First-principles data

AlReO4 (P2/c) / DFT (r2SCAN) / shear elastic modulus: 153 GPa / Young modulus: 384 GPa
Fe2NiSb2 (C2/m) / DFT (r2SCAN) / shear elastic modulus: 42 GPa / Young modulus: 109 GPa
MnTi4O10 (I41/a) / DFT (r2SCAN) / shear elastic modulus: 70 GPa / Young modulus: 187 GPa
NbSiAs (P4/nmm) / DFT (PBEsol) / shear elastic modulus: 109 GPa / Young modulus: 269 GPa
PtZn3 (P63/mmc) / DFT (r2SCAN) / shear elastic modulus: 39 GPa / Young modulus: 107 GPa
CoIrZnAl (F-43m) / DFT (r2SCAN) / shear elastic modulus: 94 GPa / Young modulus: 242 GPa
NbInAl2 (I4/mmm) / DFT (PBEsol) / shear elastic modulus: 85 GPa / Young modulus: 207 GPa
Zr2V2C3 (C2/m) / DFT (r2SCAN) / shear elastic modulus: 135 GPa / Young modulus: 332 GPa
NaYMg2S4 (P2/c) / DFT (r2SCAN) / shear elastic modulus: 43 GPa / Young modulus: 106 GPa
W3BC (Cmcm) / DFT (r2SCAN) / shear elastic modulus: 173 GPa / Young modulus: 447 GPa
BaRh3O6 (Cmcm) / DFT (r2SCAN) / shear elastic modulus: 45 GPa / Young modulus: 118 GPa
Ir6BeZnGa4 (P4mm) / DFT (r2SCAN) / shear elastic modulus: 111 GPa / Young modulus: 291 GPa